Q: What does LAK with a full core hole on r2SCAN geometries give for an O atom (neighbours Zn at 1.88 Å (which has 3 O), Zn at 1.98 Å (4 O), Zn at 2.05 Å (4 O), Zn at 2.12 Å (4 O); 2.34 Å from the defect) at an O vacancy (charge +2; the missing O was bonded to 2 In and 2 Zn; nearest metals Zn at 2.2 Å, In at 2.3 Å, In at 2.4 Å, Zn at 2.5 Å and Zn at 3.4 Å) in a-InGaZnO4 (remark: such values missed their lab check; a learned potential made the glass)?
A: The O K-edge absorption onset shift relative to the same atom without the defect is -0.01 eV and the O K-edge XAS centroid shift vs. the same atom in the defect-free structure is -0.41 eV.